When Rb$_{2}$MgZnF$_{6}$ (space group #123) is calculated with r2SCAN meta-GGA, the E$_{ST}$ (hole) is 0.77 eV, the self-trapped hole (STH) level above E$_{v}$ is 2.36 eV and the hole hopping activation energy E$_{a}$ is 0.33 eV. We ran r²SCAN+rVV10 on Bi2SiO5 (space group Cmc21) and found that its E$_{ST}$ (hole) is 0.29 eV and its self-trapped hole (STH) level above E$_{v}$ is 1.26 eV. When K$_{3}$AgMg$_{4}$(PO$_{4}$)$_{4}$·4H$_{2}$O (space group #1) is calculated with r2SCAN meta-GGA, the E$_{ST}$ (hole) is 1.41 eV and the self-trapped hole (STH) level above E$_{v}$ is 2.89 eV. We ran r2SCAN meta-GGA on B1 BeO and found that its E$_{ST}$ (hole) is 0.80 eV, its self-trapped hole (STH) level above E$_{v}$ is 2.32 eV and its depth of the small hole polaron state localised on oxygen is 2.32 eV. When Ba$_{2}$CO$_{4}$ (space group #62) is calculated with r2SCAN meta-GGA, the E$_{ST}$ (hole) is 0.77 eV and the self-trapped hole (STH) level above E$_{v}$ is 2.05 eV. We ran r2SCAN meta-GGA on cristobalite-like BPO$_{4}$ and found that its E$_{ST}$ (hole) is 1.02 eV and its self-trapped hole (STH) level above E$_{v}$ is 2.60 eV. When GaNbSi$_{22}$O$_{48}$ (space group #5) is calculated with r²SCAN+rVV10, the E$_{ST}$ (hole) is 1.14 eV and the self-trapped hole (STH) level above E$_{v}$ is 2.59 eV. When SnSiF6 (space group C2/c) is calculated with r²SCAN+rVV10, the E$_{ST}$ (hole) is 1.63 eV and the self-trapped hole (STH) level above E$_{v}$ is 3.83 eV. When K$_{2}$S$_{2}$O$_{7}$ (space group #15) is calculated with r2SCAN meta-GGA, the E$_{ST}$ (hole) is 1.13 eV, the self-trapped hole (STH) level above E$_{v}$ is 2.73 eV and the depth of the small hole polaron state localised on oxygen is 2.73 eV. We ran r²SCAN+rVV10 on elpasolite Cs$_{2}$LiLuCl$_{6}$ and found that its E$_{ST}$ (hole) is 0.75 eV and its self-trapped hole (STH) level above E$_{v}$ is 2.55 eV. When TiGe$_{2}$F$_{8}$ (space group #14) is calculated with r²SCAN+rVV10, the E$_{ST}$ (hole) is 1.70 eV and the self-trapped hole (STH) level above E$_{v}$ is 3.39 eV. When Na$_{7}$AgSi$_{4}$O$_{12}$ (space group #1) is calculated with r2SCAN meta-GGA, the E$_{ST}$ (hole) is 1.19 eV and the self-trapped hole (STH) level above E$_{v}$ is 2.49 eV. When Cs2InAlF6 (space group Fm-3m) is calculated with r2SCAN meta-GGA, the E$_{ST}$ (hole) is 1.87 eV and the self-trapped hole (STH) level above E$_{v}$ is 3.89 eV. We ran r2SCAN meta-GGA on Sr4Ca2Hf3O10S2 (space group P21/c) and found that its E$_{ST}$ (hole) is 0.15 eV and its self-trapped hole (STH) level above E$_{v}$ is 1.10 eV. We ran r2SCAN meta-GGA on KInNb$_{2}$B$_{4}$O$_{12}$ (space group #7) and found that its E$_{ST}$ (hole) is 1.23 eV and its self-trapped hole (STH) level above E$_{v}$ is 2.50 eV. When RbNbB2O6 (space group Pna21) is calculated with r2SCAN meta-GGA, the E$_{ST}$ (hole) is 0.88 eV and the self-trapped hole (STH) level above E$_{v}$ is 2.69 eV.